{"compound": "non-crystalline Al2O3 with 7.2 surface OH groups per square nanometer", "system": "reaction O-H* + MoO2Br2 → O-MoOBr2(OH)*, 1.11 nm² supercell", "method": "ωB97M-V//r2SCAN+rVV10", "remark": "r2SCAN+rVV10 missed its lab check on barriers; one patch of a glass that a learned potential made; the slab has a lower form", "E_TS relative to the separated reactants [eV]": -0.59}
{"compound": "non-crystalline SiO2 with 4.1 surface OH groups per square nanometer", "system": "reaction [C7H17NO2Si]H* + Ru(EtCp)2 → [C7H17NO2Si]Ru(EtCp)* + EtCpH (Ru(EtCp)2 = bis(ethylcyclopentadienyl)ruthenium) at a full inhibitor layer of (3-aminopropyl)triethoxysilane (bound by APTES + H* → SiC7H18NO2* + C2H6O; 1.4 per nm²), less one molecule per cell,, 1.45 nm² supercell", "method": "r2SCAN+rVV10", "remark": "not checked against measurements; an unconfirmed saddle; one patch of a glass that a learned potential made; the slab has a lower form", "E_TS relative to the separated reactants [eV]": 1.79, "energy barrier with respect to the adsorbed state [eV]": 3.00}